First-principles data

orthorhombic AuLaTe2 in Pbcm, #57 by r²SCAN+rVV10 => theoretical density 8.41 g/cm3, E_hull (compound itself excluded from the hull) 25 meV per atom, energy of cohesion 4.47 eV per atom
monoclinic As2TeSe2 in C2/m, #12 by r2SCAN => theoretical density 5.24 g/cm3, E_hull (compound itself excluded from the hull) 14 meV per atom, energy of cohesion 2.70 eV per atom
Mg14ZrCd in P-6m2 by r2SCAN => theoretical density 2.54 g/cm3, E_hull (compound itself excluded from the hull) 23 meV per atom, energy of cohesion 1.92 eV per atom, density of states at the Fermi level 0.43 per eV per atom
hexagonal Ga3Zr2Hf3 in P6_3/mcm, #193 by r2SCAN => theoretical density 9.69 g/cm3, E_hull (compound itself excluded from the hull) 20 meV per atom, energy of cohesion 5.40 eV per atom, density of states at the Fermi level 0.61 per eV per atom
cubic InY3O in Pm-3m, #221 by r²SCAN+rVV10 => theoretical density 6.14 g/cm3, E_hull (compound itself excluded from the hull) -2 meV per atom, energy of cohesion 5.32 eV per atom, density of states at the Fermi level 0.56 per eV per atom
monoclinic Y8Si7CO28 in Cm, #8 by r²SCAN0 => theoretical density 4.10 g/cm3, E_hull (compound itself excluded from the hull) 58 meV per atom
NbTe4 in P4/mcc by r²SCAN+rVV10 => theoretical density 6.80 g/cm3, E_hull (compound itself excluded from the hull) 18 meV per atom, energy of cohesion 3.72 eV per atom, density of states at the Fermi level 0.29 per eV per atom
SrPd5Se in P4/mmm by r2SCAN => theoretical density 9.20 g/cm3, E_hull (compound itself excluded from the hull) 334 meV per atom, energy of cohesion 3.89 eV per atom, density of states at the Fermi level 0.35 per eV per atom
CaFe2O4-type Al2MgO4 by r2SCAN => theoretical density 3.95 g/cm3, E_hull (compound itself excluded from the hull) 90 meV per atom, energy of cohesion 6.06 eV per atom [lab value: Al2MgO4 (Fd-3m): cohesive energy 6.101 eV per atom; Al2MgO4 (spinel, Fd-3m): density 3.55 g/cm³]
triclinic Hg4SrCs7Ge4Te16 in P1, #1 by HSEsol => theoretical density 6.02 g/cm3, E_hull (compound itself excluded from the hull) 52 meV per atom
tetragonal NiScAsO in P4/nmm, #129 by r2SCAN => theoretical density 5.81 g/cm3, E_hull (compound itself excluded from the hull) 149 meV per atom, energy of cohesion 5.45 eV per atom, density of states at the Fermi level 0.51 per eV per atom
tetragonal HfSiS in P4/nmm, #129 by r²SCAN+rVV10 => theoretical density 8.01 g/cm3, E_hull (compound itself excluded from the hull) -104 meV per atom, energy of cohesion 6.16 eV per atom, density of states at the Fermi level 0.12 per eV per atom
tetragonal Pt4DyAs3 in P4/mmm, #123 by r2SCAN => theoretical density 13.05 g/cm3, E_hull (compound itself excluded from the hull) 335 meV per atom, density of states at the Fermi level 0.49 per eV per atom
monoclinic HfMgK2O4 in P2/m, #10 by r2SCAN => theoretical density 5.29 g/cm3, E_hull (compound itself excluded from the hull) 40 meV per atom, energy of cohesion 5.39 eV per atom
cubic Ga4As3N in P-43m, #215 by r²SCAN+rVV10 => theoretical density 5.60 g/cm3, E_hull (compound itself excluded from the hull) 219 meV per atom, energy of cohesion 3.55 eV per atom, density of states at the Fermi level 0.05 per eV per atom
monoclinic Pd5Se in C2/m, #12 by r2SCAN => theoretical density 10.98 g/cm3, E_hull (compound itself excluded from the hull) 48 meV per atom, energy of cohesion 3.93 eV per atom, density of states at the Fermi level 0.81 per eV per atom
rhombohedral InYSe3 in R3m, #160 by r²SCAN+rVV10 => theoretical density 5.12 g/cm3, E_hull (compound itself excluded from the hull) 26 meV per atom, energy of cohesion 4.43 eV per atom
CaMg4Zn2 in I4/mmm by r2SCAN => theoretical density 2.98 g/cm3, E_hull (compound itself excluded from the hull) 125 meV per atom, energy of cohesion 1.71 eV per atom, density of states at the Fermi level 0.28 per eV per atom
rhombohedral NaSr6NbB6O18 in R-3, #148 by r2SCAN => theoretical density 4.10 g/cm3, E_hull (compound itself excluded from the hull) 22 meV per atom, energy of cohesion 6.29 eV per atom
LiAl7Ti8N16 in P-1 by r2SCAN => theoretical density 4.67 g/cm3, E_hull (compound itself excluded from the hull) 191 meV per atom, energy of cohesion 5.97 eV per atom, density of states at the Fermi level 0.28 per eV per atom
gamma-Zn8Au5 in I-43m, #217 by r2SCAN => theoretical density 12.44 g/cm3, E_hull (compound itself excluded from the hull) 26 meV per atom, energy of cohesion 2.40 eV per atom, density of states at the Fermi level 0.12 per eV per atom
orthorhombic Ti2Ge3 in Immm, #71 by r2SCAN => theoretical density 6.33 g/cm3, E_hull (compound itself excluded from the hull) 132 meV per atom, energy of cohesion 4.60 eV per atom, density of states at the Fermi level 0.24 per eV per atom
orthorhombic Ba5P2O2 in Ima2, #46 by r2SCAN => theoretical density 4.62 g/cm3, E_hull (compound itself excluded from the hull) 10 meV per atom, energy of cohesion 4.43 eV per atom
cubic SnRh2Ca in Fm-3m, #225 by r2SCAN => theoretical density 8.67 g/cm3, E_hull (compound itself excluded from the hull) 30 meV per atom, energy of cohesion 4.63 eV per atom, density of states at the Fermi level 0.30 per eV per atom
rhombohedral NbSr8Ba7O16 in R-3m, #166 by r2SCAN => theoretical density 5.67 g/cm3, E_hull (compound itself excluded from the hull) 121 meV per atom, energy of cohesion 5.25 eV per atom
monoclinic NbBi7Sb24S48 in Cm, #8 by r²SCAN+rVV10 => theoretical density 5.06 g/cm3, E_hull (compound itself excluded from the hull) 42 meV per atom, energy of cohesion 3.33 eV per atom, density of states at the Fermi level 0.06 per eV per atom
Cd5TeSe4 in I-4m2 by r²SCAN+rVV10 => theoretical density 5.65 g/cm3, E_hull (compound itself excluded from the hull) 8 meV per atom, energy of cohesion 2.67 eV per atom
triclinic Zr15CoO32 in P1, #1 by PBE0 => theoretical density 6.03 g/cm3, E_hull (compound itself excluded from the hull) 72 meV per atom
cubic Cu in Pm-3m, #221, spin-unpolarized by r2SCAN => theoretical density 9.04 g/cm3, energy of cohesion 3.86 eV per atom, density of states at the Fermi level 0.291 per eV per atom [lab value: Cu (cubic, Fm-3m): density 8.93 g/cm³ (298 K); Cu (fcc, Fm-3m): cohesive energy 81 kcal/mol]
CdZnSeS in R3m by r2SCAN => theoretical density 5.01 g/cm3, E_hull (compound itself excluded from the hull) 86 meV per atom, energy of cohesion 2.79 eV per atom
orthorhombic CuPt3Sr4 in Pmm2, #25 by r²SCAN+rVV10 => theoretical density 7.91 g/cm3, E_hull (compound itself excluded from the hull) 23 meV per atom, energy of cohesion 4.46 eV per atom, density of states at the Fermi level 0.28 per eV per atom
tetragonal MoGa16Bi7S32 in I4, #79 by r2SCAN => theoretical density 4.47 g/cm3, E_hull (compound itself excluded from the hull) 36 meV per atom, energy of cohesion 3.58 eV per atom